Simulation summary

crystal; system; functional; remark; q_Bader of the reacting O atom at the transition state [e]; q_Bader of the reacting Co atom at the transition state [e]
amorphous SiO2 carrying chemisorbed O-Co(CO)2* (from CoCp(CO)2 + O-H*, CpH eliminated), 4.1 OH per nm²; reaction Co(CO)2* + H2 → CoH(CO)2* + H* (with that H on an atom that held the fragment), supercell area of 1.45 nm²; r2SCAN+rVV10; "one patch of a glass that a learned potential made; other bonds change too; the precursor's own reaction is doubtful; the slab has a lower form"; -1.47; 0.81